RbGaSb4 in Pnma (temperature: 300) was studied in derived from AMSET without the carriers' screening of phonons (r2SCAN's bands fitted to HSE06's, with spin-orbit coupling), and from the phonons' Boltzmann equation (r2SCAN+rVV10), where its ZT_max (p-type, T = 300 K, calculated κph) equals 0.11.
Within derived from AMSET without the carriers' screening of phonons (r2SCAN's bands fitted to HSE06's, with spin-orbit coupling), and from the phonons' Boltzmann equation (r2SCAN+rVV10), AgHg₂AlTe₄ in I-42m, tetragonal (temperature: 300, bands: hse06, carriers: holes, doping: 19) is found to have a ZT_max (p-type, T = 300 K, calculated κph) of 0.28.
Within derived from AMSET without the carriers' screening of phonons (r2SCAN's bands fitted to HSE06's, with spin-orbit coupling), and from the phonons' Boltzmann equation (r2SCAN+rVV10), Cu₂CdP₈ in P2₁/c, monoclinic (temperature: 300) is found to have a ZT_max (p-type, T = 300 K, calculated κph) of 0.29.
Ag₂CdSnSe₄ in Pc, monoclinic was studied in derived from AMSET without the carriers' screening of phonons (r2SCAN's bands fitted to HSE06's, with spin-orbit coupling), and from the phonons' Boltzmann equation (r2SCAN), where its ZT_max (p-type, T = 300 K, calculated κph) equals 0.26.